DFT results

formula; space group; functional; result
Ba1 P1 Pd1; P2_13; GGA-PBEsol; "ωln 15.8 meV; λ × mean-squared phonon energy 118 meV²"
ordered Na0.2Li0.8; I4/mmm; GGA-PBEsol; "ωln 16.1 meV; λ × mean-squared phonon energy 167 meV²"
Li1 Ru1 Sc1 Zr1; F-43m; GGA-PBEsol; "ωln 16.0 meV; London magnetic penetration depth of the defect-free crystal 51 nm; coherence length ξ of the defect-free superconductor 1071 nm; λ × mean-squared phonon energy 193 meV²"
Mo3 Tc4 Zr1; Im-3m; GGA-PBEsol; "ωln 18.0 meV; London magnetic penetration depth of the defect-free crystal 40 nm; coherence length ξ of the defect-free superconductor 36 nm; superconducting gap anisotropy on the Fermi surface 47 %; λ × mean-squared phonon energy 341 meV²"
SrCuSi3; I4mm; GGA-PBEsol; "ωln 21.3 meV; λ × mean-squared phonon energy 239 meV²"
B1 LaTe; -; GGA-PBEsol; "ωln 8.5 meV; London magnetic penetration depth of the defect-free crystal 47 nm; coherence length ξ of the defect-free superconductor 2985 nm; λ × mean-squared phonon energy 49 meV²; clean-limit depairing current density 2 MA/cm²"
ScCuBe2; R-3m; r²SCAN; "ωln 27.3 meV; intrinsic London penetration depth calculated with r²SCAN 50 nm; ξ0 (clean limit, r2SCAN) 480 nm; relative width of the superconducting gap distribution on the Fermi surface (r2SCAN functional) 33 %; λep⟨(ħω)²⟩ with the r²SCAN functional 550 meV²"
α-ThSi2-type LaSi2; I4_1/amd; GGA-PBEsol; "ωln 19.6 meV; London magnetic penetration depth of the defect-free crystal 46 nm; coherence length ξ of the defect-free superconductor 260 nm; superconducting gap anisotropy on the Fermi surface 20 %; λ × mean-squared phonon energy 392 meV²"
Au1 Ba3; R-3m; GGA-PBEsol; "ωln 5.1 meV; λ × mean-squared phonon energy 11 meV²"
β1-NiZn; P4/mmm; GGA-PBEsol; "ωln 17.0 meV; λ × mean-squared phonon energy 48 meV²"
Ag1 As1 Cu2 Te4; I-42m; GGA-PBEsol; "ωln 7.3 meV; λ × mean-squared phonon energy 26 meV²"
H3 Na2 Pt1; Immm; GGA-PBEsol; "ωln 35.9 meV; λ × mean-squared phonon energy 2074 meV²"
Ba1 Cd1 Ge1; P-6m2; GGA-PBEsol; "ωln 7.4 meV; London magnetic penetration depth of the defect-free crystal 148 nm; coherence length ξ of the defect-free superconductor 1968 nm; λ × mean-squared phonon energy 34 meV²; clean-limit depairing current density 0 MA/cm²"
As1 B1 Nb2; P6_3/mmc; GGA-PBEsol; "ωln 28.9 meV; λ × mean-squared phonon energy 502 meV²"
NiAs-type ScTe; -; GGA-PBEsol; "ωln 13.1 meV; London magnetic penetration depth of the defect-free crystal 71 nm; coherence length ξ of the defect-free superconductor 3250 nm; λ × mean-squared phonon energy 107 meV²"
Hf2BeZnB; Amm2; GGA-PBEsol; "ωln 21.0 meV; λ × mean-squared phonon energy 362 meV²"